Computed values

Zr3VRu4 (Im-3m); HSE06; energy relative to the composition-weighted average of VRu and ZrRu in their Pm-3m forms -13.13 meV atom⁻¹; isotropic Poisson ratio (VRH) 0.280; vL (polycrystal) 6.076 km s⁻¹; shear sound speed (polycrystalline) 3.358 km s⁻¹; θD^el 439.0 K
Ru2VZr (P4/mmm, No. 123); vdW-DF (remark: doubtful: it includes the strain energy of another functional's geometry); energy relative to the composition-weighted average of VRu and ZrRu in their Pm-3m forms 86.66 meV atom⁻¹